Calculated properties

According to PBEsol on HSE06 geometries, a Hf–vacancy defect pair (Hf_{Al}–V_{Al}) in α-alumina (space group R-3c) (charge -3, spin 1/2, about C1 symmetry, nucleus: Al with 6 O at 1.81 to 2.00 Å, 3.42 Å from the atom with the most spin) (remark: the sign means little, as η is near 1) has a ²⁷Al CQ of 3.19 MHz.